DFT results

Q: What does HSE06 on r²SCAN geometries give for a Zn atom (bonded to 4 O; 2.55 Å from the defect) at interstitial H (charge +1; as a hydroxyl; nearest metals Zn at 2.5 Å, Zn at 2.6 Å, Zn at 2.6 Å, Zn at 2.7 Å and Zn at 2.7 Å) in a-GaZnO (Ga:Zn = 1:5) (remark: such values missed their lab check; a learned potential made the glass; includes a lasting rearrangement of the glass)?
A: The zinc-67 quadrupolar coupling C_Q is 37.5 MHz.

Q: What does r²SCAN with semicore states give for a Zn atom (bonded to 4 O at 1.93 to 2.00 Å) in a-InZnO (In:Zn = 1:1) (defect-free, quenched sample 7) (remark: such values missed their lab check; a learned potential made the glass)?
A: The zinc-67 quadrupolar coupling C_Q is 16.7 MHz.

Task: estimate the LAK on r²SCAN geometries result for a Zn atom (bonded to 4 O; 3.98 Å from the defect) at interstitial H (charge -1; as H on metal; nearest metals Zn at 1.6 Å, Zn at 1.7 Å, Ga at 2.8 Å, Ga at 3.3 Å and Zn at 3.4 Å) in amorphous Ga-Zn oxide (Ga:Zn = 1:1) (remark: such values missed their lab check; a learned potential made the glass; usually not the lowest form at this charge; includes a lasting rearrangement of the glass).
Answer: zinc-67 quadrupolar coupling C_Q 15.0 MHz

Q: What does r²SCAN with semicore states give for a Zn atom (bonded to 4 O at 1.95 to 2.08 Å) in a-GaZnO (Ga:Zn = 1:2) (defect-free, quenched sample 7) (remark: such values missed their lab check; a learned potential made the glass; the sign means little, as η is near 1)?
A: The zinc-67 quadrupolar coupling C_Q is -14.8 MHz.

Task: estimate the r2SCAN result for a Zn atom (with a share of the trapped electrons; neighbours O at 1.98, 2.00 and 2.04 Å; nearest metal In at 2.58 Å; 2.99 Å from the defect) at interstitial H (charge -1; as a hydroxyl; nearest metals In at 2.5 Å, In at 2.6 Å, In at 2.6 Å, Ga at 2.7 Å and Zn at 3.0 Å) in amorphous mixed oxide of indium, gallium and zinc in the atomic proportions 5:1:3 (remark: such values missed their lab check; a learned potential made the glass; it may ionize in a larger cell; metals trap two of the electrons, and in HSE06 such forms are almost never as stable as charge +1; the sign means little, as η is near 1).
Answer: zinc-67 quadrupolar coupling C_Q 11.0 MHz and η_Q 0.87

Q: What does LAK on r²SCAN geometries give for a Zn atom (neighbours O at 1.96, 2.00, 2.06 and 2.22 Å; H at 1.74 Å; nearest metal In at 2.86 Å; 1.74 Å from the defect) at an O vacancy with one H 2.4 Å away (charge -1; as H on metal; the missing O was bonded to 2 Ga and 1 Zn; the metals nearest to the vacant site are Zn at 1.4 Å, Ga at 1.4 Å, Ga at 2.0 Å, Zn at 3.4 Å and Zn at 3.7 Å) in a-InGaZnO4 (cooling rate 3 K/ps) (remark: such values missed their lab check; a learned potential made the glass; it may ionize in a larger cell; metals trap two of the electrons, and in HSE06 such forms are almost never as stable as charge +1)?
A: The zinc-67 quadrupolar coupling C_Q is 32.9 MHz and the η_Q is 0.15.

Task: estimate the r2SCAN result for a Zn atom (bonded to 4 O; 3.97 Å from the defect) at an O vacancy holding one H (charge -1; as H on metal; the missing O was bonded to 3 In and 1 Zn; nearest metals In at 2.0 Å, Zn at 2.4 Å, In at 2.4 Å, In at 2.5 Å and Zn at 2.9 Å) in amorphous mixed oxide of indium, gallium and zinc in the atomic proportions 2:1:3 (remark: such values missed their lab check; a learned potential made the glass; metals trap two of the electrons, and in HSE06 such forms are almost never as stable as charge +1; includes a lasting rearrangement of the glass).
Answer: zinc-67 quadrupolar coupling C_Q 30.2 MHz and η_Q 0.69

Q: What does LAK on r²SCAN geometries give for a Zn atom (bonded to 4 O at 1.96 to 2.04 Å) (the higher in coupling of 2 such) in a-InZnO (In:Zn = 1:2) (defect-free, quenched sample 4) (remark: such values missed their lab check; a learned potential made the glass)?
A: The zinc-67 quadrupolar coupling C_Q is 18.3 MHz.